First-principles data

Formula & Case & Method & Remark & Core-level Si 2p3/2 binding-energy shift (relative to Si bonded to C and 3 Cl in gaseous SiMeCl3) [eV] \\
\hline
bare monoclinic ZrO2(-111) & Si atom (in CH3Cl2Si; bonded to C and 2 Cl, and to O of the surface) of reacted SiMeCl3 (split into CH3Cl2Si (on O and Zr) and Cl (on Zr)), coverage 0.75 per nm² & HSE06 ΔSCF on r2SCAN+rVV10 geometries & not checked against measurements; other products may be lower & -1.08 \\